the gas-phase protolysis RhCl3 + CH3OH → Rh(CH3O)Cl2 + HCl by CCSD(T)//ωB97X-D3(BJ) (remark: the same calculation in ωB97M-V missed its lab check on transition metals' reaction enthalpies; a ground state's spin is unsure) => enthalpy of reaction at 298 K 5.9 kJ/mol